Calculated properties

formula, symmetry, system, theory, remark, result
Hf₂Si₂O₅N₂ glass, -, "reaction Hf-O + HCl → Hf-Cl + H-O of one molecule with one Hf-O bond, at one 2.04 Å bond picked for a low transition state, with the attacked Hf bonded to 2 N and 3 O, and the leaving O to 3 Hf at angles of 100° and 143° to the bond, in the product", r2SCAN+rVV10, a learned potential made the glass; the molecule splits at another bond first; the attacked bond doesn't fully break, Hf–O distance (attacked atom to leaving atom) 2.24 angstrom; interatomic distance from the attacked Hf center to the Cl of the reacting molecule 2.53 angstrom; Cl(molecule)–H(transferred) distance 2.42 angstrom; O···H distance (leaving atom to transferred atom) 0.98 angstrom
"metal-insulator-metal stack (amorphous Al₂O₃, W(110) electrodes, O excess of 6.2 atoms/nm²)", -, W atom (bonded to 2 O at 2.18 to 2.26 Å and 10 W at 2.65 to 3.21 Å; 3.6 Å from the defect's centre; in the electrode's outer plane) at F on O's site (1.8 Å into the amorphous Al2O3 from the electrode's outer plane) in a stack, LAK ΔSCF on r2SCAN geometries, "atoms' shifts narrowly missed their lab check; one small model of the interface; the stack has a lower, rebuilt form; includes a wider rearrangement of the stack; atoms move off their sites", W 4f chemical shift relative to the same atom in the absence of the defect -0.52 eV
alpha-Al2O3, R-3c, "Hf on Al's site next to Mg on Al's site, charge -1, spin 1/2, about C3 symmetry", DD-PBE0 on HSE06 geometries, -, total spin population on the Al atoms 0.03 electrons; total spin population on the Hf atoms 0.63 electrons; total spin population on the Mg atoms 0.01 electrons; total spin population on the O atoms 0.32 electrons
"thermal ALD of CoSi2 on Co/Si-terminated CoSi2(110) from CoH(PF3)4, then SiH3CH3", -, "doses: 10 Pa for 2 s then 100 Pa for 10 s, with 5 s purges", a mean-field microkinetic model on optB88-vdW//rev-vdW-DF2 (worse than guessing on published processes), "this model missed its lab check; growth from the precursor alone may be false; some by-products' volatility is assumed; saturation is unsure, as dense layers rebuild the surface; no growth of CoSi2, with solid C favoured; that may be false, as this functional puts deposition too far uphill", net Co growth per cycle at 100 °C 0.0057 atoms/nm²; net Si growth per cycle at 100 °C 0.011 atoms/nm²; net Co growth per cycle at 200 °C 0.00 atoms/nm²; net Si growth per cycle at 200 °C 0.00 atoms/nm²; net Co growth per cycle at 300 °C 0.00 atoms/nm²; net Si growth per cycle at 300 °C 0.00 atoms/nm²
bixbyite In2O3, Ia-3, "Co on In's site, on the In site with 6 O neighbours at a mean 2.18 Å, net spin 1 μB at charge +1 and 2 μB at charge 0, in a metastable form at charge 0", DD-r2SCAN, a lower electronic state was found; such values missed their lab check, emission FWHM at 0 K for electron capture in charge state +1 0.51 eV
amorphous In-Ga-Zn oxide (In:Ga:Zn = 5:1:6), -, "O atom (of a hydroxyl; neighbours In at 2.19 Å (which has 5 O), In at 2.19 Å (6 O), In at 2.25 Å (5 O); H at 0.969 Å; 0.97 Å from the defect) at interstitial H (charge +1; as a hydroxyl; nearest metals In at 2.5 Å, In at 2.6 Å, In at 2.7 Å, Ga at 2.7 Å and Zn at 3.0 Å)", HSE06 on r2SCAN geometries, such values missed their lab check; a learned potential made the glass, C_Q(¹⁷O) -5.73 MHz; EFG asymmetry parameter η 0.48
SrF2(111), -, "reaction Sr* + NH3(g) → Sr(NH3)* at a top Sr atom (originally bonded to 7 F), 1.29 nm² cell", HSE06-D3(BJ)//r2SCAN+rVV10, not checked against measurements, reaction energy of ligand uptake -0.56 eV
ZrB₂, P6/mmm, "vacancy-mediated Si diffusion, substitutional on the Zr site, paired with a Zr vacancy, chemical potentials limited by the elemental phases or spontaneous vacancy formation, competing compounds neglected", optB86b-vdW on r2SCAN geometries, the same calculation in r2SCAN missed its lab check; may not be converged with the cell's size; diffusion in real samples may be far faster, Q with thermal equilibrium vacancies (Zr-rich limit) 8.82 eV; Q with thermal equilibrium vacancies (B-rich limit) 5.66 eV
monoclinic HfO₂, -, "Ta_Hf-C_O pair, charge 0, spin 1/2, on the O site with 4 Hf at a mean 2.20 Å, about C1 symmetry, nucleus: Ta with 6 O at 1.96 to 2.26 Å and 1 C at 2.03 Å, part of the defect, 2.03 Å from the atom with the most spin", DD-PBE0 on HSE06 geometries, this charge is never the stable one, net spin within the atom's Voronoi cell -0.008 electrons
reaction AlCl3* → AlCl2* + Cl* on Al-terminated γ-TiAl(110) precovered with 3.7 CH3CH(CH3)O per nm², -, in-plane cell area 1.37 nm², optB88-vdW//rev-vdW-DF2, "the same calculation in rev-vdW-DF2 missed its lab check on clean surfaces' barriers; the layer rearranges into a higher form than its reference, and a lower one may exist; an adsorbed state may be short-lived; the search may have missed a lower arrangement of the layer; no saddle, as the path falls straight to the products", "forward barrier on the proposed reaction coordinate, measured from the adsorbed reactant 0.06 eV"
gas-phase dissociative electron attachment e⁻ + Sc(NH2)(OEt)2 → Sc(OEt)2 + NH2⁻, -, -, ωB97M-V//ωB97X-D3(BJ), not checked against measurements, reaction threshold energy from thermochemistry at 0 K 3.59 eV
gas-phase protonolysis CuI + CH₃CH(CH₃)OH → Cu(CH₃CH(CH₃)O) + HI, -, -, collision-limit rate theory on CCSD(T)//ωB97X-D3(BJ), "the same calculation in ωB97M-V missed its lab check on rates; no saddle was found, and the real rate may be far lower; the pair may be trapped as a complex", "log10 k∞ at 100 °C (upper limit, k∞ in cm³ molecule⁻¹ s⁻¹) -32.0; log10 k∞ at 200 °C (upper limit, k∞ in cm³ molecule⁻¹ s⁻¹) -27.4; log10 k∞ at 300 °C (upper limit, k∞ in cm³ molecule⁻¹ s⁻¹) -24.4; log10 k∞ at 400 °C (upper limit, k∞ in cm³ molecule⁻¹ s⁻¹) -22.3"
a free-standing (101) film of 8 cation layers cut from polar orthorhombic (Pca21) ZrO2, -, "polar axis c, at +3% biaxial strain, bare", r2SCAN+rVV10, not checked against measurements; includes the effect of the field from its faces' net charge; it may have no barrier to the lower form; only metastable, E − E_min (E_min: lowest energy found for this film) 35 meV per cation
zinc-blende GaP, F-43m, "vacancy of P, net spin 1 μB at charge -2 and 0 μB at charge -3", r²SCAN, "one charge is never the lowest (negative U); the same atoms are lower as another defect; the carrier changes its orbital on the way; from an extrapolated curve; such barriers missed their lab check, and real ones can be far lower", "classical barrier to hole trapping by the defect in charge state -3, from configuration-coordinate curves 2.21 eV"
gaseous WCp, -, name: (cyclopentadienyl)tungsten, PBE0-D3(BJ)//ωB97X-D3(BJ), a ground state's spin is unsure; a structure keeps a stray imaginary mode, adiabatic electron affinity EA_ad 0.68 eV
Si-Ge bond oxidation in an aqueous medium with H₂SO₅ as the oxidizing agent (SiGe represented by a Si(OH)₃-GeH₃ cluster), -, "3 extra explicit H2O, preassociated etchant at 1 mol/L, multistep oxidation", ωB97M-V/SMD//B3LYP-D4, this method missed its lab check; ωB97M-V's barriers for Ge and SiGe are far above those from measured etch rates, ΔG‡ component at 25 °C from the electronic energy in vacuum 43.5 kJ mol⁻¹; continuum solvation correction ΔΔG_solv to the free-energy barrier at 25 °C -19.7 kJ mol⁻¹; zero-point energy contribution to the Gibbs free energy of activation at 25 °C 4.8 kJ mol⁻¹; thermal enthalpy correction to ΔG‡ (excluding ZPE) at 25 °C -1.2 kJ mol⁻¹; entropy term (-TΔS) of the free energy barrier at 25 °C 56.7 kJ mol⁻¹